Calculated properties

Calculations on the (100) orthorhombic Ba2MgAs2 surface in Cmc21 (Ba2MgAs2 termination above Ba2MgAs2) with r²SCAN+rVV10 yield a filled surface states above valence top of 0.19 eV, an empty surface states below conduction bottom of 0.13 eV and a tensile surface stress averaged over directions of 0.0 N/m. Calculations on the (100) surface of CrVAsO6 in P42nm (ending in 3 O over CrVAs) with r²SCAN+U yield a filled surface states above valence top of 0.49 eV and a tensile surface stress averaged over directions of 0.9 N/m. With DFT (r2SCAN), we obtain for the (021) monoclinic Ca3SiN3F surface in C2/c (half a plane of Ca2N2 termination above Ca) a filled surface states above valence top of 0.20 eV, an empty surface states below conduction bottom of 1.28 eV and a tensile surface stress averaged over directions of 0.5 N/m. With DFT (r2SCAN), we obtain for the (010) orthorhombic SrAl2SiO3N2 surface in P212121 (Sr termination above N (out of AlN), Al (out of AlN) and O) a filled surface states above valence top of 1.66 eV, an empty surface states below conduction bottom of 0.71 eV and a tensile surface stress averaged over directions of -1.3 N/m. Calculations on the (001) orthorhombic Y2TiO5 surface in Pnma (O termination above Y) with DFT (r2SCAN) yield a filled surface states above valence top of 0.81 eV, an empty surface states below conduction bottom of 0.18 eV and a tensile surface stress averaged over directions of 2.0 N/m. With r²SCAN+U, we obtain for the (100) surface of SrV3O7 in Pnma (ending in Sr over 2 O, O and 2 V) a filled surface states above valence top of 0.20 eV, an empty surface states below conduction bottom of 0.68 eV and a tensile surface stress averaged over directions of -0.1 N/m. Calculations on the (21-31) phenacite-type Zn2GeO4 surface (Zn termination above Zn and O) with DFT (r2SCAN) yield a filled surface states above valence top of 0.62 eV and a tensile surface stress averaged over directions of 0.2 N/m. With r²SCAN+rVV10, we obtain for the (01-15) surface of C18H6Ca3O12 in R-3 (ending in O (out of CO3) over CO2 (out of CO3), H and HC3O) a filled surface states above valence top of 1.51 eV and a tensile surface stress averaged over directions of -0.3 N/m. Calculations on the (10-12) trigonal Sr2CaO3 surface in P-3m1 (Sr2CaO3 termination above Sr2CaO3) with DFT (r2SCAN) yield a filled surface states above valence top of 0.22 eV, an empty surface states below conduction bottom of 0.54 eV and a tensile surface stress averaged over directions of 1.8 N/m. Calculations on a (100)-oriented surface of baylissite (K2Mg(CO3)2·4H2O) (H termination above O) with r²SCAN+rVV10 yield a filled surface states above valence top of 0.22 eV and a tensile surface stress averaged over directions of 0.0 N/m. With DFT (r2SCAN), we obtain for the (101) surface of Al2SiO5 in Pnnm (ending in O over O and AlSi) a filled surface states above valence top of 0.22 eV, an empty surface states below conduction bottom of 0.44 eV and a tensile surface stress averaged over directions of 0.1 N/m. With r²SCAN+rVV10, we obtain for the (10-1) monoclinic C4H6O7Sr surface in P21 (H (out of CH) termination above 2 O, H, H, O, C, C (out of CH) and H) a filled surface states above valence top of 0.52 eV and a tensile surface stress averaged over directions of 0.3 N/m. With DFT (r2SCAN), we obtain for the (01-12) rhombohedral MgSn(BO3)2 surface in R-3 (half a plane of B2O2 termination above 2 O) a filled surface states above valence top of 0.52 eV and a tensile surface stress averaged over directions of 0.8 N/m. Calculations on the (010) monoclinic P2Te2O9 surface in Cc (O termination above Te) with DFT (r2SCAN) yield a filled surface states above valence top of 0.44 eV, an empty surface states below conduction bottom of 0.80 eV and a tensile surface stress averaged over directions of 0.1 N/m. Calculations on the (101) orthorhombic Rb2CrF5 surface in Pnma (Rb termination above 2 F) with r²SCAN+U yield a filled surface states above valence top of 0.59 eV, an empty surface states below conduction bottom of 0.27 eV and a tensile surface stress averaged over directions of 0.0 N/m. Calculations on the (110) surface of Mg2TaN3 in Cmc21 (ending in N over MgTaN) with DFT (r2SCAN) yield a filled surface states above valence top of 0.29 eV, an empty surface states below conduction bottom of 1.64 eV and a tensile surface stress averaged over directions of 1.1 N/m.